Task: estimate the N12-SX result for a (110)-oriented orthorhombic Sr2GeN2 surface in Cmce (9.7-Å-thick slab).
Answer: valence band maximum below the vacuum level 2.7 eV

Task: estimate the DFT (r2SCAN) result for a neutral iodine-on-bromine antisite in a sheet of AcFBrI (36-atom supercell) (remark: doubtful).
Answer: valence band maximum below the vacuum level 7.0 eV

Q: What does r2SCAN+SOC give for a (100)-oriented tetragonal Ba2TiSe4 surface in I4/mmm (4.9-Å-thick slab)?
A: The valence band maximum below the vacuum level is 4.6 eV.

Task: estimate the hybrid DFT (HSE06) result for the (010) surface of NaNiO2 in Pmmn (6.8 Å film) (remark: doubtful: the run may have ended in a false, metastable or unconverged electronic or spin state).
Answer: valence band maximum below the vacuum level 5.6 eV